DFT results

r2SCAN+U gives CaCo$_{3}$As$_{8}$O$_{16}$ (P$\bar{4}$b2, tetragonal) an enthalpy of formation of -1.45 eV per atom.

r2SCAN+rVV10 predicts that AgGa$_{3}$V$_{2}$O$_{10}$ (R$\bar{3}$m, rhombohedral) has a total magnetic moment per atom of 0.00 μB per atom.